Computed values

With r2SCAN, we obtain for the (101) triclinic K₂SnTe₃ surface (P-1) a surface energy per unit area of 0.1 J/m2. With r2SCAN, we obtain for the (001) surface of Ta4CoBe (I422) (no spin) a surface energy per unit area of 2.9 J/m2. Calculations on the (10-11) hexagonal GaHfNi surface (P-62m) (treated as non-magnetic) with r2SCAN yield a surface energy per unit area of 2.1 J/m2. Calculations on the (112) tetragonal Al₄Sr surface (I4/mmm) with r²SCAN+rVV10 yield a surface energy per unit area of 0.9 J/m2.